Simulation summary

Task: estimate the r2SCAN+rVV10 result for the etch step (*Si)(*SiH)2Si(OH) + H2O(g) + H2O(g) → (*SiH)2Si(OH)2 + *SiH + H2O(g) (H2O breaking the Si-Si back bond, with a second H2O as the proton's relay) on hydrogen-terminated silicon (110) with one Si-H bond per top-layer atom (A_cell = 1.25 nm²) (remark: this method missed its lab check on barriers; a higher saddle may lie on the way).
Answer: intrinsic activation barrier (referenced to the adsorbed reactants) 1.72 eV, transition-state energy minus the sum of the isolated reactant energies 0.86 eV and activation energy of the reverse reaction starting from the adsorbed products 1.87 eV

Q: What does r2SCAN + spin-orbit coupling give for alpha′-Ag3In (r²SCAN geometry)?
A: The resistivity–mean free path product, constant-λ approximation is 9.18 ×10⁻¹⁶ Ω m².

Task: estimate the HSE06 ΔSCF on r2SCAN+rVV10 geometries result for an N atom (in C4H12NSi; bonded to 2 C and Si; accepting an H bond from O) of the adsorbed product of the step O-H* + SiH2(NEt2)2 → O-SiH2(NEt2)* + HNEt2 on amorphous SiO2 with 4.1 OH per nm² (coverage 0.69 per nm²) (remark: not checked against measurements; one small patch, and a learned potential made the glass; the surface is metastable, as it has a lower form; the product may have lower forms).
Answer: core-level N 1s binding-energy shift (relative to N bonded to 2 C and Si in gaseous SiH2(NEt2)2) 0.86 eV

Task: estimate the HSE06 result for self-trapped holes (a peroxide at charge +2) in amorphous In-Ga-Zn oxide (In:Ga:Zn = 2:1:2) (on atoms within a few Å of an O site at the top of the valence band, originally bonded to In at 2.02 Å, In at 2.08 Å, Zn at 2.14 Å, Fermi level at the conduction band minimum, against the perfect film) (remark: a learned potential made the glass; not checked against measurements, and a related check on crystals missed; one site in one model; includes a lasting rearrangement of the glass).
Answer: formation energy in charge state +2 2.88 eV

Q: What does r2SCAN+rVV10 give for a surface Ru atom (bonded to 9 Ru, and to N and Ta of the adsorbate; 0.2 Å above the adsorbate-free surface's top heavy atom) beside intact adsorbed Ta(NMe2)5 on adsorbate-free Ru (0001) facet (surface coverage 0.99 nm⁻²) (remark: at best metastable, as a reacted form is lower)?
A: The shortest Ru–Ru bond length is 2.69 angstrom, the length of the longest ruthenium–ruthenium bond is 2.77 angstrom, the d(Ru–N_ads) is 2.18 angstrom and the d(Ru–Ta_ads) is 2.87 angstrom.

Task: estimate the DD-r2SCAN result for Mo incorporated on the Zr sublattice in monoclinic zirconium oxide in P2_1/c (net spin moment: 0 μB for charge +2, 1 μB for charge +1).
Answer: E(2+/+) - E_VBM 2.36 eV and E_CBM - E(2+/+) 3.65 eV

Task: estimate the HSE06 result for HfGeTe in P4/nmm (r2SCAN structure).
Answer: Sharvin conductance per unit area through the (001) plane 0.0587 ×10¹⁵ S/m², Sharvin conductance per unit area through the (100) plane 0.316 ×10¹⁵ S/m², Sharvin conductance per unit area through the (110) plane 0.292 ×10¹⁵ S/m², Sharvin conductance per unit area through the (101) plane 0.298 ×10¹⁵ S/m² and Sharvin conductance per unit area through the (111) plane 0.283 ×10¹⁵ S/m²

Q: What does r2SCAN-D4/SMD//B3LYP-D4 give for the aqueous cleavage of the Ge-O bond of GeH2(SiH3)-OH (a cluster model of SiGe) by F⁻ (3 further explicit waters, etchant at 1 mol/L, associative path) (remark: this method missed its lab check; the change with temperature is unreliable; rough, as its top isn't a saddle)?
A: The log₁₀(k_TST/s⁻¹) per bond (80 °C, [etchant] = 1 M) is -0.2.

Task: estimate the PBEsol ΔSCF on r2SCAN+rVV10 geometries result for a surface Al atom (bonded to 4 O, and to O of the adsorbate; 2.4 Å below the adsorbate-free surface's top heavy atom) beside reacted atomic O (turned into HO2 (with OH from the slab, on Al)) on amorphous Al2O3 with 7.2 OH per nm² (coverage 0.90 per nm²) (remark: one small patch, and a learned potential made the glass; the surface is metastable, as it has a lower form; its calibration, in a metal, may not carry over; other products may be lower).
Answer: Al 2p3/2 binding energy (referenced to the vacuum level of the adsorbate-free surface, calibrated to one measured line) 79.57 eV

Q: What does ωB97M-V//ωB97X-D3(BJ) give for the gas-phase dissociative ionization e⁻ + Mo(C4H6) → Mo⁺ + 1,3-C4H6 + 2 e⁻ (ligand: butadiene) (remark: not checked against measurements; a ground state's spin is unsure)?
A: The thermochemical onset at 0 K is 8.07 eV.

Task: estimate the PBE0-D3(BJ)//ωB97X-D3(BJ) result for the gas-phase electron-impact dissociative ionization RuF2(CO)2 + e⁻ → F⁺ + RuF(CO)2 + 2e⁻ (remark: not checked against measurements; a ground state's spin is unsure).
Answer: thermochemical onset at 0 K 20.63 eV

Task: estimate the r2SCAN result for an In atom (with a share of the trapped electrons; neighbours O at 2.14, 2.19, 2.25 and 2.64 Å; nearest metal Zn at 2.62 Å; 3.21 Å from the defect) at interstitial H (charge -1; as a hydroxyl; nearest metals In at 2.6 Å, In at 2.8 Å, In at 2.9 Å, Ga at 3.0 Å and In at 3.1 Å) in amorphous In-Ga-Zn-O (In:Ga:Zn = 2:2:1) (remark: a learned potential made the glass; the structure isn't a minimum in HSE06; metals trap two of the electrons, and in HSE06 such forms are almost never as stable as charge +1; includes a lasting rearrangement of the glass).
Answer: Δns in the atomic sphere relative to the same atom without the defect 0.20

Q: What does r2SCAN give for In incorporated on the Co sublattice in cubic cobalt disilicide in Fm-3m (remark: not checked against measurements)?
A: The formation energy relative to the most stable In site in the extreme Co-rich limit, where a native defect has zero formation energy is 1.52 eV, the formation energy relative to the most stable In site in the extreme Si-rich limit, where a native defect has zero formation energy is 0.12 eV and the formation energy relative to the most stable In site, at the midpoint of the chemical potential range is 0.82 eV.

Task: estimate the r2SCAN+rVV10 result for the reaction N-H* + Hf(NMe2)4 → N-Hf(NMe2)3* + HNMe2 (first ligand exchange) on amorphous Si3N4 with 4.3 NH2 and 4.3 NH per nm² (in-plane supercell area 1.16 nm²) (remark: its edge-sharing tetrahedra may be unusually reactive; one patch of a glass that a learned potential made).
Answer: zero-point vibrational energy (ZPVE) correction to the reaction energy between separated reactants and separated products 0.02 eV

Task: estimate the r2SCAN result for an O atom (bonded to 4 In at 2.09 to 2.28 Å) in amorphous In-Ga-Zn oxide (In:Ga:Zn = 4:2:3) (defect-free, quenched sample 5) (remark: such values missed their lab check; a learned potential made the glass).
Answer: nuclear quadrupole coupling constant C_Q of ¹⁷O -2.54 MHz and electric-field-gradient (EFG) asymmetry η 0.64

Q: What does r2SCAN give for Al on Zr's site in ZrB2 in P6/mmm?
A: The QTAIM atomic charge q(Al) is 2.26 e, the magnetic moment on the Al atom is 0.0 μB, the relaxation volume ΔV_rel is -4.6 Å3, the closest Al-B contact is 2.52 angstrom and the closest Al-Zr contact is 3.14 angstrom.

Q: What does r2SCAN-D4/SMD//B3LYP-D4 with 12 explicit outer waters give for the complex formation step NH2OH + [Fe(NH2OH)2(H2O)4]³⁺ ⇌ [Fe(NH2OH)3(H2O)3]³⁺ + H2O in aqueous medium (ligand, in any protonation state: hydroxylamine) (remark: the same calculation in ωB97M-V/SMD missed its lab check; the method's mean absolute error on like measurements is 1.9 log units)?
A: The binding constant expressed as log10 K at 25 °C is 5.4.

Q: What does r2SCAN give for the 17 non-hydroxyl O atoms (those within 4 Å of the defect) at an O vacancy holding two H (charge +2; as one H on metal and a hydroxyl; the missing O was bonded to 3 In and 1 Ga; nearest metals In at 2.2 Å, In at 2.2 Å, In at 2.3 Å, Ga at 2.4 Å and In at 3.1 Å) in amorphous In-Ga-Zn-O (In:Ga:Zn = 4:1:1) (remark: not checked against measurements; a learned potential made the glass; without the cell's charged background, about 0.2 eV higher per unit of positive charge)?
A: The initial-state contribution to the mean oxygen 1s binding-energy shift from the same atoms in the absence of the defect is 0.24 eV.

Q: What does PBEsol give for Ca-substituted polar orthorhombic ZrO2 with Ca on 3.12% of cation sites and 1.56% of the O sites vacant to compensate it (single-domain (111) epitaxial film at +1% in-plane biaxial strain, single Zr31CaO63 SQS, 1 ∥ long axis, 3 ∥ polarization defined relative to the fluorite phase) (remark: not checked against measurements)?
A: The effective piezoelectric coefficient d33,f of a clamped film along the film normal is -1.17 pm/V.

Q: What does HSE06 on r2SCAN+rVV10 geometries give for B1-phase Zn0.67Mg0.33O with Ge occupying 2.08% of the cation sites and 2.08% of the cation sites vacant for charge compensation (0 GPa, Zn30Mg16GeO48 quasirandom supercell, single configuration) (remark: the same calculation in r2SCAN+rVV10 missed its lab check)?
A: The energy relative to the wurtzite phase is 80.4 meV per formula unit.

Task: estimate the HSE06 on r2SCAN+rVV10 geometries result for the tetragonal polymorph of Hf0.5Zr0.5O2 (P42/nmc) (on a (111) polar-phase template at +1% epitaxial strain, in its own energetically favored orientation, one Hf16Zr16O64 quasirandom configuration) (remark: not checked against measurements).
Answer: computed electronic band gap 5.9 eV

Task: estimate the r2SCAN + spin-orbit coupling + Boltzmann transport with a constant mean free path result for CdI2-type titanium ditelluride (r²SCAN geometry) (remark: not checked against measurements; without dispersion, so weakly bound layers or chains may lie too far apart; the lattice has imaginary phonons at 295 K in one or more functionals).
Answer: orbital magnetoresistance with the field perpendicular to the current (three-axis average, field × mean free path = 100 T nm) 1.6 %, orbital magnetoresistance with the field perpendicular to the current (three-axis average, field × mean free path = 1000 T nm) 57 %, ordinary (orbital) longitudinal magnetoresistance averaged over three axes at a field–mean-free-path product of 100 T nm 0.40 % and ordinary (orbital) longitudinal magnetoresistance averaged over three axes at a field–mean-free-path product of 1000 T nm 10 %

Task: estimate the PBEsol on r2SCAN+rVV10 geometries result for a short-circuited NiSi2(111)/ZnO(0001)/NiSi2(111) capacitor with a wurtzite film and Si-terminated electrodes (CaF₂-structure NiSi2 strained onto a film of 8 cation planes, atomically abrupt contacts, single-domain state) (remark: the same calculation in r2SCAN+rVV10 missed its lab check; carriers spilled into the film in r2SCAN+rVV10, so barriers and fields reflect a pinned band edge, not the interface; includes any change in the interface's bonding).
Answer: change in electron Schottky barrier height on polarization reversal (P away from minus toward the electrode) -0.49 eV

Q: What does HSE06 give for an interstitial O atom in aluminum nitride (remark: a lower state may be missing; this method missed its lab check on levels)?
A: The 300 K emission peak width (FWHM) for capture of a CBM electron by the +1 charge state is 0.81 eV.